DFT results

Crystal	Space group	Method	Remark	ε_s
Ge2SnSiO8	Pmmm	DFT-PBEsol	-	15.9
Cs₂Se₃	Cmc2₁	DFT-PBE	doubtful	8.6
alpha-beryllium chloride	Ibam	PBE+D3(BJ)	-	3.6
ordered CdAs₀.₅P₁.₅	C2	DFT-PBEsol	doubtful	16.6